Computed values

Compound, Space group, System, Functional, Remark, Result, measured
nickel diantimonide, Pnnm, "neutral Sb self-interstitial, periodic cell with 24 atoms", SCAN, -, density of states within about 0.4 eV of the Fermi level 0.434 states/eV per atom, -
Si3Ge9N16, P1, -, HSE06@PBE, -, calculated widest gap near the Fermi level 4.113 eV; calculated gap between filled and empty levels 4.113 eV, -
WC-type niobium(III) nitride, P-6m2, "O replacing N, +1.5% biaxial strain in the (0001) plane, 1/18 doping", MACE-MPA-0 (machine-learned potential), -, substitution energy -0.67 eV, -
HfWO4, P4/mmm, "neutral missing W atom, relative to the pure elements, supercell of 24 atoms", PBEsol, -, formation energy -1.01 eV, -
SnSi3C2Ge2, Pm, -, PBE, -, formation energy 0.35 eV per atom, -
NbMo2CN2, P3m1, -, LDA, -, density of states within about 0.4 eV of the Fermi level 0.309 states/eV per atom, -
GaAlNP, P3m1, "(11-20) surface, 7.1 Å film", LDA, -, electron affinity 4.63 eV, -
BeZn2SSe2(11-20) surface, P3m1, 5.7-Å-thick slab, r2SCAN, -, calculated band gap 2.56 eV, -
Mg2SiO4, P-3m1, "Cl substituting for O (site 2 of 2), 1 in 24", r2SCAN, doubtful: it includes the strain energy of another functional's geometry, substitution energy 5.85 eV, -
WMo, Imma, -, PET-OMat-S (machine-learned potential), -, formation energy -0.01 eV per atom, -
θ-Al2Cu(100) surface, -, 9.1-Å-thick slab, PBE, -, work function 4.11 eV, -
TaNbCo6, P-6m2, -, PBE, -, density of states within about 0.4 eV of the Fermi level 1.034 states/eV per atom, -
Li4H3O3Cl, P21/m, -, PBEsol, -, mean electron effective mass 0.57 electron masses, -
Ge5Si, Cm, "B replacing Ge (next to 2 Ge and 2 Si), +1% biaxial strain in the (001) plane, 1/25 doping", SevenNet-0 (machine-learned potential), -, substitution energy 0.86 eV, -
rutile tin(IV) oxide(100) surface, P42/mnm, 11.9-Å-thick slab, PBEsol, -, ionization potential 8.07 eV, SnO2 (P42/mnm): ionisation energy 7.9 eV
InGaO3, R3c, -, RPBE, doubtful: it includes the strain energy of another functional's geometry, formation energy -1.46 eV per atom, -